Task: estimate the HSE result for a fluorine-for-oxygen substitution paired with an arsenic-for-germanium substitution in rutile GeO₂ (charge +1, spin 1/2, about Cs symmetry, nucleus: As with 5 O at 1.78 to 1.94 Å, part of the defect and with the most spin) (remark: this charge is never the stable one; the isotropic part lacks core polarization; in a test radical the isotropic part was over 25% off the all-electron value).
Answer: principal ⁷⁵As hyperfine value (smallest in size) 6914 MHz, principal ⁷⁵As hyperfine value (middle in size) 6923 MHz and principal ⁷⁵As hyperfine value (largest in size) 7100 MHz

Task: estimate the HSE result for a palladium-for-gallium substitution in GaAs (charge -1, spin 1, about C3v symmetry, nucleus: As with 3 Ga at 2.41 Å and 1 Pd at 2.46 Å, 2.46 Å from the atom with the most spin) (remark: the ground state is unsure; sensitive to the k-mesh; rough, as it's sensitive to the k-mesh; the isotropic part lacks core polarization; in a test radical the isotropic part was over 25% off the all-electron value).
Answer: principal ⁷⁵As hyperfine value (smallest in size) -19.7 MHz, principal ⁷⁵As hyperfine value (middle in size) -19.7 MHz and principal ⁷⁵As hyperfine value (largest in size) -27.4 MHz

Q: What does HSE give for a hafnium-for-silicon substitution paired with an arsenic-for-silicon substitution in quartz (SiO₂) (P3₂21, #154) (charge 0, spin 1/2, about C1 symmetry, nucleus: As with 4 O at 1.72 to 1.86 Å, part of the defect and with the most spin) (remark: this charge is never the stable one; the isotropic part lacks core polarization; in a test radical the isotropic part was over 25% off the all-electron value)?
A: The principal ⁷⁵As hyperfine value (smallest in size) is 3904 MHz, the principal ⁷⁵As hyperfine value (middle in size) is 3942 MHz and the principal ⁷⁵As hyperfine value (largest in size) is 4238 MHz.